Simulation summary

MACE-MPA-0 (machine-learned potential) predicts that gold tin antimonide (AuSn$_2$Sb) in R3m has a minimum optical phonon frequency ω$_{min}$ at the Γ point (imaginary modes negative) of 50.46 cm^-1.
r2SCAN gives intermetallic Zr$_3$Mn$_2$Au in P4/mmm a minimum optical phonon frequency ω$_{min}$ at the Γ point (imaginary modes negative) of 63.74 cm^-1.
Stillinger-Weber (force field) predicts that Hg5SeTe4 in I-4 has a minimum optical phonon frequency ω$_{min}$ at the Γ point (imaginary modes negative) of 51.47 cm^-1.
SevenNet-l3i5 (machine-learned potential) gives intermetallic Zr$_2$RhNi$_6$ in C2/m a minimum optical phonon frequency ω$_{min}$ at the Γ point (imaginary modes negative) of 55.09 cm^-1.
EAM (force field) gives intermetallic ZrPd$_2$Cu in Pmmn a minimum optical phonon frequency ω$_{min}$ at the Γ point (imaginary modes negative) of 64.35 cm^-1.
PBEsol predicts that yttrium palladium antimonide (YPd$_2$Sb) in P6$_3$/mmc has a minimum optical phonon frequency ω$_{min}$ at the Γ point (imaginary modes negative) of 65.14 cm^-1.
PBEsol gives Sc4CoSb in C2/c a minimum optical phonon frequency ω$_{min}$ at the Γ point (imaginary modes negative) of 69.33 cm^-1.
r2SCAN gives C$_2$S$_2$Ti$_3$Zr in P3m1 a minimum optical phonon frequency ω$_{min}$ at the Γ point (imaginary modes negative) of 130.9 cm^-1.
MACE-MPA-0 (machine-learned potential) gives cadmium mercury sulfide (CdHg$_2$S$_3$) in Imm2 a minimum optical phonon frequency ω$_{min}$ at the Γ point (imaginary modes negative) of 27.20 cm^-1.
PET-OMAD-S (machine-learned potential) predicts that intermetallic YScPd$_4$Sn$_2$ in R$\bar{3}$m has a minimum optical phonon frequency ω$_{min}$ at the Γ point (imaginary modes negative) of 59.49 cm^-1.
EAM (force field) gives intermetallic CoPt$_2$Ni$_3$ in Cm a minimum optical phonon frequency ω$_{min}$ at the Γ point (imaginary modes negative) of 78.44 cm^-1.
rVV10 predicts that molybdenum rhenium sulfide (MoReS$_4$) in Pm has a minimum optical phonon frequency ω$_{min}$ at the Γ point (imaginary modes negative) of 73.72 cm^-1.
SevenNet-l3i5 (machine-learned potential) predicts that mercury zinc sulfide (Hg$_2$ZnS$_3$) in Cmc2$_1$ has a minimum optical phonon frequency ω$_{min}$ at the Γ point (imaginary modes negative) of 30.06 cm^-1.
PBEsol gives Al2BP2As in P3m1 a minimum optical phonon frequency ω$_{min}$ at the Γ point (imaginary modes negative) of 86.32 cm^-1.
MACE-MPA-0 (machine-learned potential) gives cesium rhodium oxide (Cs$_4$RhO$_4$) in I4/m (remark: not the ground state) a minimum optical phonon frequency ω$_{min}$ at the Γ point (imaginary modes negative) of -29.36 cm^-1.
EAM (force field) gives Mg2CuAl in P63/mmc a minimum optical phonon frequency ω$_{min}$ at the Γ point (imaginary modes negative) of 32.21 cm^-1.
Stillinger-Weber (force field) gives Cd$_4$SSe$_2$Te in I$\bar{4}$2m a minimum optical phonon frequency ω$_{min}$ at the Γ point (imaginary modes negative) of 93.03 cm^-1.
SevenNet-0 (machine-learned potential) predicts that BCo$_6$Sn$_2$ in Fm$\bar{3}$m has a minimum optical phonon frequency ω$_{min}$ at the Γ point (imaginary modes negative) of 90.66 cm^-1.
rVV10 gives GeNi$_3$Te$_2$ in P6$_3$/mmc a minimum optical phonon frequency ω$_{min}$ at the Γ point (imaginary modes negative) of 19.97 cm^-1.
PBEsol predicts that intermetallic Co$_2$Pt$_7$ in Fmmm has a minimum optical phonon frequency ω$_{min}$ at the Γ point (imaginary modes negative) of 83.36 cm^-1.
MEAM (force field) gives intermetallic CoCu$_6$ in R$\bar{3}$m a minimum optical phonon frequency ω$_{min}$ at the Γ point (imaginary modes negative) of 48.25 cm^-1.
MACE-MPA-0 (machine-learned potential) gives AlAs$_3$BGa in Imm2 a minimum optical phonon frequency ω$_{min}$ at the Γ point (imaginary modes negative) of 75.26 cm^-1.
SevenNet-0 (machine-learned potential) predicts that intermetallic AuAg$_3$In$_8$ in Pm$\bar{3}$m has a minimum optical phonon frequency ω$_{min}$ at the Γ point (imaginary modes negative) of 30.26 cm^-1.
PBEsol predicts that Al$_5$P$_3$Sb$_2$ in Imm2 has a minimum optical phonon frequency ω$_{min}$ at the Γ point (imaginary modes negative) of 57.09 cm^-1.
PBEsol predicts that Pb$_4$SSe$_2$Te in P4/mmm has a minimum optical phonon frequency ω$_{min}$ at the Γ point (imaginary modes negative) of -42.98 cm^-1.
PBEsol gives Ti3Rh4Au in R-3m a minimum optical phonon frequency ω$_{min}$ at the Γ point (imaginary modes negative) of 86.87 cm^-1.
PBEsol predicts that intermetallic V$_4$CrMn in P4/mmm has a minimum optical phonon frequency ω$_{min}$ at the Γ point (imaginary modes negative) of 90.83 cm^-1.
PET-MAD-S 1.6 (machine-learned potential) predicts that intermetallic ScTi$_2$Ru$_3$ in P4/mmm has a minimum optical phonon frequency ω$_{min}$ at the Γ point (imaginary modes negative) of 90.60 cm^-1.
PET-OMat-S (machine-learned potential) gives strontium calcium gallium germanide (Sr$_2$CaGa$_2$Ge$_2$) in Immm a minimum optical phonon frequency ω$_{min}$ at the Γ point (imaginary modes negative) of 47.86 cm^-1.
PBEsol gives Cu$_2$SeSiTe$_2$ in Cmc2$_1$ a minimum optical phonon frequency ω$_{min}$ at the Γ point (imaginary modes negative) of 39.84 cm^-1.
PET-OMat-S (machine-learned potential) gives intermetallic Sc$_3$Ir$_2$Ni in P4/mmm a minimum optical phonon frequency ω$_{min}$ at the Γ point (imaginary modes negative) of 76.24 cm^-1.
PBEsol predicts that lanthanum zirconium nickel germanide (LaZrNi$_2$Ge$_2$) in P$\bar{3}$m1 has a minimum optical phonon frequency ω$_{min}$ at the Γ point (imaginary modes negative) of 54.04 cm^-1.